Computed values

r²SCAN gives the (010) Sr2AgAuO4 surface [#12] (a half layer of Sr termination above O, from the bulk band edges) an ionisation energy of 2.5 eV.

r²SCAN with HSE06 band edges predicts that P at an interstitial site in β-Ga2O3 [#12] has a (+5/+3) CTL above the VBM of 2.63 eV, a (+5/+3) CTL below the CBM of 1.54 eV, a (+3/+1) CTL above the VBM of 3.13 eV, a (+3/+1) CTL below the CBM of 1.05 eV, a (+1/−1) CTL above the VBM of 3.27 eV and a (+1/−1) CTL below the CBM of 0.91 eV.

r²SCAN gives the (100) Pd5AlSi surface [#123] (Pd2Al termination above Pd3Si) a workfunction of 4.4 eV.

HSE06 gives Si on Ga's site next to a vacancy of Ga in CuAu-I ordered InGaAs2 [P-4m2] (an ordered alloy) (remark: Si_Ga–v_Ga can rearrange into a lower defect; v_Ga can rearrange into a lower defect) an E_bind (p-type limit, EF = Ev, positive = bound) of 0.37 eV, an E_bind (EF = Ev + Eg/2, positive = bound) of 0.69 eV and an E_bind (neutral defects, positive = bound) of 1.00 eV.

r²SCAN with HSE06 band edges predicts that Li substituting for Zn in Mg5ZnO6 [#12] (remark: further charges may be stable) has a number of unpaired electrons (q = 0) of 1 and a number of unpaired electrons (q = -1) of 0.00.

r²SCAN+rVV10 predicts that the (010) surface of (H3O)Al(H5O2)F5·2H2O [Pc] (ending in half a plane of H4F2 over 2 H) has a surface energy γ of 0.4 J/m2.

r²SCAN with HSE06 band edges gives F on O's site in Zn2GaO2N [Cmc21] (in equilibrium with the phases into which the crystal would decompose) a formation energy (EF = Eg/2) of -0.34 eV.

r²SCAN+rVV10 predicts that the (001) BaAl2Se4 surface [#66] (a half layer of Ba termination above Se, from the bulk band edges) has an EA of 1.0 eV.